Computed values

crystal	symmetry	case	functional	remark	result	measured
CdHg₃Zn₃Te₇	R3m, no. 160	neutral missing Te atom (site 2 of 7), 42-atom cell, from the pure elements	DFT (LDA)	doubtful: it includes the strain energy of another functional's geometry	defect formation energy 2.30 eV	-
4H-gallium monoselenide	-	nanosheet, 1 layer	rev-vdW-DF2	-	E_vac − E_CBM 4.12 eV	GaSe (phase not stated): electron affinity 3.35 eV
Cd₃PCl₃	Pm, no. 6	S-for-P substitution, 1 in 4	DFT-r2SCAN	-	a 6.984 angstrom; unit-cell edge length b 4.349 angstrom; cell parameter along the c axis 7.149 angstrom; average of the 4 shortest interatomic distances from the doping site 2.538 angstrom; atomic volume change ΔΩ/Ω_0 2.489 %	-
In6Ga2PtO8	Fm-3m	Pb substituting for Ga, 1 in 4	DFT-r2SCAN	-	net spin magnetisation per cell 1 μB; highest spin magnetic moment among all atomic sites 0.045 μB	-
InSn	P6̄m2, no. 187	(112̄0) surface plane, 14.6 Å film	rVV10	doubtful: it includes the strain energy of another functional's geometry	surface energy γ 0.44 J/m^2	-
cubic trivanadium silicide	-	Ni-for-vanadium substitution, 1 in 24	DFT-HSE06	-	DOS near E_F (about ±0.4 eV) 0.747 states/eV per atom	-
Cs₃Cl₂Br	P3̄m1, no. 164	(101̄0) surface plane, 12.8 Å film	HISS	-	computed E_g 4.99 eV	-
RbAlS₂	C2, no. 5	Zn-for-Al substitution (site 1 of 2), 25% Zn	DFT-r2SCAN	-	a 12.44 angstrom; unit-cell edge length b 7.137 angstrom; cell parameter along the c axis 5.846 angstrom; average of the 4 shortest interatomic distances from the doping site 2.346 angstrom; atomic volume change ΔΩ/Ω_0 -0.260 %	-
Ca2VO3	Immm	N substituting for O (site 1 of 2), 1 in 24	DFT-HSE06	-	a 3.267 angstrom; unit-cell edge length b 4.636 angstrom; cell parameter along the c axis 9.778 angstrom; average of the 6 shortest interatomic distances from the doping site 2.273 angstrom; atomic volume change ΔΩ/Ω_0 0.126 %	-
CaIrO₄	P2₁/c, no. 14	Os-for-Ir substitution, 1 in 4	PET-OMat-S (machine-learned potential)	-	substitution energy -1.70 eV	-
K₄ZnSb₂	R3̄m, no. 166	(101̄0) surface plane, 5.1 Å film	PET-OMat-S+D3(BJ) (machine-learned potential)	-	surface energy γ 0.33 J/m^2	-
Ag₂SiS₃	P2₁/c, no. 14	Pt-for-Ag substitution (4-fold site), 6.25% Pt	AM05	-	net spin magnetisation per cell 1 μB; highest spin magnetic moment among all atomic sites 0.398 μB	-
ZrTiAs	I4/mmm, no. 139	(100) surface plane, 3.7 Å film	MACE-MPA-0 (machine-learned potential)	-	surface energy γ 1.68 J/m^2	-
RuIr₂Co	I4/mmm, no. 139	(100) surface plane, 3.7 Å film	BLYP	-	DOS near E_F (about ±0.2 eV) 1.864 states/eV per atom; degree of spin polarisation around E_F -11.36 %; highest spin magnetic moment among all atomic sites 1.233 μB	-
CdAl₄As₄S	R3m, no. 160	Zn-for-Al substitution (site 3 of 4), 1 in 16	DFT-HSE06	doubtful	net spin magnetisation per cell 0.000 μB; highest spin magnetic moment among all atomic sites 0.000 μB	-
SrRh₂O₆	P3̄1m, no. 162	(112̄0) surface plane, 7.8 Å film	r2SCAN+D3(BJ)-ATM	-	net magnetization 0.15 μ_B/atom	-